Simulation summary

| compound | system | method | remark | result |
|---|---|---|---|---|
| glassy HfAl2O5 | one H2 molecule, static geometry at the minimum-energy site of one simulation cell, centre 2.39 Å from the closest atom of the guest-free glass, closest contact H···O = 2.16 Å | r²SCAN+rVV10 | a learned potential made the glass; for the intact gas, which may also react with the glass | highest harmonic frequency from the guest-only partial Hessian 4300 cm^-1; 2nd highest harmonic eigenfrequency of the guest with the glass immobilised 610 cm^-1; 3rd highest harmonic eigenfrequency of the guest with the glass immobilised 570 cm^-1; 4th highest harmonic normal-mode frequency of the gas species with the glass network fixed 470 cm^-1; 5th highest harmonic normal-mode frequency of the gas species with the glass network fixed 420 cm^-1; 6th highest harmonic normal-mode frequency of the gas species with the glass network fixed 220 cm^-1 |
| glassy MgSiO3 | one Ne atom, static geometry at the minimum-energy site of one simulation cell, centre 2.51 Å from the closest atom of the guest-free glass, closest contact Ne···Mg = 2.49 Å | r²SCAN+rVV10 | a learned potential made the glass; bonds of the glass change | highest harmonic frequency from the guest-only partial Hessian 160 cm^-1; 2nd highest harmonic eigenfrequency of the guest with the glass immobilised 140 cm^-1; 3rd highest harmonic eigenfrequency of the guest with the glass immobilised 80 cm^-1 |